We ran PBE on trigonal CMoSiV (P3m1, trigonal) and found that its density of states N(E) averaged over approximately E$_F$ ± 0.2 eV is 0.742 states/eV per atom and its avg. Fermi velocity v$_F$ is 2.496 10⁵ m/s.